Calculated properties

At the r2SCAN on r2SCAN+rVV10 geometries level, intact adsorbed Zr(NEtMe)4 on dried amorphous SiO2, with strained, exposed Si and 1.4 free OH per nm² (coverage 0.69 per nm²) (remark: one small patch, and a learned potential made the glass; the surface is metastable, as it has a lower form; at best metastable, as a reacted form is lower) shows a vacuum-level shift upon adsorption (vs. the adsorbate-free surface) of -0.93 eV.
According to r2SCAN on r2SCAN+rVV10 geometries, the adsorbed product of the step N-H* + SiH3(NSi2H6) → N-SiH2(NSi2H6)* + H2 on (0001)-oriented β-Si3N4 with surface concentrations of 6.0 × 10¹⁴ NH2/cm² and 6.0 × 10¹⁴ NH/cm² (coverage 0.67 per nm²) (remark: the product may have lower forms) has a vacuum-level shift upon adsorption (vs. the adsorbate-free surface) of 0.36 eV.
According to r2SCAN on r2SCAN+rVV10 geometries, intact adsorbed HNMe2 on pristine GaN(10-10) (coverage 1.01 per nm²) has a vacuum-level shift upon adsorption (vs. the adsorbate-free surface) of -1.03 eV.
According to r2SCAN on r2SCAN+rVV10 geometries, intact adsorbed ZnEt2 on fluorinated monoclinic HfO2(-111) surface (18.3 F/nm²) (coverage 0.76 per nm²) (remark: the surface is metastable, as it has a lower form; a bond of the surface opens) has a vacuum-level shift upon adsorption (vs. the adsorbate-free surface) of -0.32 eV.